Computed values

rMS-RPBEl predicts that a (110)-oriented surface of Pd3Se4 (C2/m) (10.9 Å film) has a density of states within about 0.2 eV of the Fermi energy of 0.431 states/eV per atom.

PBEsol predicts that a (10-10)-oriented surface of Mo2PtC (P-3m1) (10.0 Å film) has a density of states within about 0.2 eV of the Fermi energy of 0.717 states/eV per atom.

optB88-vdW predicts that a (100)-oriented surface of W5Mo (C2/m) (4.7 Å film) has a density of states within about 0.2 eV of the Fermi energy of 1.621 states/eV per atom.

HSE06 predicts that the (101) surface of Ti4GeSi (P4/mcc) (9.6 Å film) has a density of states within about 0.2 eV of the Fermi energy of 0.443 states/eV per atom.

r2SCAN predicts that Sc6RuP2 (P-62m) has a density of states within about 0.2 eV of the Fermi energy of 1.119 states/eV per atom.

r2SCAN predicts that the (110) surface of MgW4Ir5 (P4/mmm) (7.9 Å film) has a density of states within about 0.2 eV of the Fermi energy of 0.831 states/eV per atom.

MGGAC predicts that a (0001)-oriented surface of triiron aluminide (Fe3Al) (P6_3/mmc) (10.3 Å film) has a density of states within about 0.2 eV of the Fermi energy of 0.629 states/eV per atom, a spin polarisation of the electronic states near the Fermi level of -56.90 % and a maximum spin magnetic moment on a single atom of 2.912 μ_B.

r²SCAN+D3(BJ)-ATM predicts that a (100)-oriented surface of La5Ir2Zn5 (C2/m) (11.5 Å film) has a density of states within about 0.2 eV of the Fermi energy of 0.839 states/eV per atom.

HSE12s predicts that a (10-10)-oriented surface of CePd2In (P6_3/mmc) (4.0 Å film) has a density of states within about 0.2 eV of the Fermi energy of 0.593 states/eV per atom, a spin polarisation of the electronic states near the Fermi level of 4.29 % and a maximum spin magnetic moment on a single atom of 0.979 μ_B.

r²SCAN+SOC gives a (10-11)-oriented surface of Pt2Sn3 (R-3c) (11.1 Å film) (remark: doubtful) a density of states within about 0.2 eV of the Fermi energy of 0.510 states/eV per atom.

HSE06 gives a (11-20)-oriented film of Mg2Pd3Sb (about 9 Å thick (on the ordered crystal's own axes), with Ca for the outermost Mg) a density of states within about 0.2 eV of the Fermi energy of 0.349 states/eV per atom.

BLYP gives a (100)-oriented surface of Mg2Ag2In (P4/mbm) (11.3 Å film) (remark: doubtful) a density of states within about 0.2 eV of the Fermi energy of 0.342 states/eV per atom.

r²SCAN+SOC predicts that a (110)-oriented surface of BaSrIn (F-43m) (14.4 Å film) has a density of states within about 0.2 eV of the Fermi energy of 1.468 states/eV per atom.

r2SCAN predicts that SnAs (I4mm) has a density of states within about 0.2 eV of the Fermi energy of 0.248 states/eV per atom and a mean carrier speed at the Fermi energy of 14.09 10⁵ m/s.

r2SCAN gives the (110) surface of MnIrCoAl (F-43m) (6.2 Å film) a density of states within about 0.2 eV of the Fermi energy of 0.667 states/eV per atom, a spin polarisation of the electronic states near the Fermi level of -4.22 % and a maximum spin magnetic moment on a single atom of 3.870 μ_B.

r²SCAN+SOC predicts that a (11-20)-oriented surface of SrAu2Ga2Sn (P-3m1) (9.0 Å film) has a density of states within about 0.2 eV of the Fermi energy of 0.392 states/eV per atom.